DFT-HSE06 run on (101)-oriented Ba3Zr2Se7 surface in I4/mmm, a half layer of Ba termination above Se, from the bulk band edges finished: ionisation energy = 4.57 eV
r²SCAN+rVV10 run on (130)-oriented Bi3GaS6 surface in Cmc21, S termination above BiS, from the bulk band edges finished: ionisation energy = 5.90 eV